DFT results

Formula	Symmetry	Case	Functional	Optical absorption threshold at 10 per micron [eV]	Reflectance at 589 nm [%]	Refractive index at 589 nm	Extinction coefficient k at 589 nm	Refractive index at 193 nm	Extinction coefficient k at 193 nm	measured
BaSrTl2I6	R3	+4.5% uniaxial strain along [0001], other dimensions held	r2SCAN	4.182	11.57	2.031	0.000	1.454	1.259	-
Sn3P4	P-43m	-	PBEsol	1.459	49.82	4.894	2.068	0.949	2.482	-
MgRuO4	I41/amd	-	r2SCAN	1.245	15.87	2.305	0.188	1.684	1.093	-
4H-ZnS	P63mc	-0.5% biaxial strain in the (11-20) plane	evGW@r2SCAN	5.213	15.13	2.273	0.000	3.154	0.871	unstrained ZnS (phase not stated): refractive index 2.356 (298 K)
GeTiO3	P4mm	-	r2SCAN	3.146	19.53	2.584	0.000	2.715	1.432	-
cinnabar-type HgSe	-	-	LDA	1.900	46.85	4.962	1.342	1.149	1.611	HgSe (F-43m): refractive index 3.46 (at 589 nm)
ordered GaP0.75Sb0.25	I-42m	-	B3LYP	3.031	30.29	3.446	0.068	1.955	3.114	-
ordered Mg0.5Cd0.5Se	Amm2	biaxially strained by -0.5% in the (100) plane	PBEsol	2.803	21.84	2.737	0.207	2.355	1.986	-
CO2	P42/mnm	under 8 GPa	MVS	8.701	5.871	1.639	0.000	1.849	0.000	CO2 (solid, Pa-3) at ambient pressure: refractive index 1.41 (at 589 nm)
CS14	R-3m	-	HSE06+D3	3.869	12.93	2.123	0.000	1.417	0.896	-
ordered Mg0.25Cd0.75Se0.25Te0.75	P3m1	-3.6% biaxial strain in (0001), no Poisson relaxation	r2SCAN	3.017	22.60	2.808	0.111	1.803	2.157	-
FrK2AgAu2As2	C2/m	-	r2SCAN	1.896	35.27	3.728	0.825	1.298	1.104	-
Xe	P63/mmc	-	LAK	7.156	4.006	1.500	0.000	1.809	0.012	Xe (solid, Fm-3m): refractive index 1.49 (at 488 nm, 60 K)
Bi2SiN2O2	P-3m1	at the lattice parameters of Bi2CN2O2	r2SCAN	1.650	26.27	2.903	0.719	2.106	1.792	-
Zn5CdSiO8	Immm	-	r2SCAN	3.793	12.48	2.092	0.005	1.965	0.672	-
Ruddlesden-Popper Ba2SnO4	-	-1% strain applied along the [110] axis	HSE06	5.436	9.950	1.922	0.000	2.329	0.356	-